First-principles data

## interstitial O near the interface of amorphous HfO2 on amorphous InGaZnO4, 6.1 Å into the amorphous InGaZnO4 from interface 1, bonded to 1 In + 1 O + 1 Zn at charge 0, bonded to 3 Ga + 1 In at charge -2
HISS results
remark: one site in one model; shallow levels aren't counted
stable charge with the Fermi level at the VBM of amorphous InGaZnO4: 0.00 e
stable charge with the Fermi level at the CBM of amorphous InGaZnO4: -2 e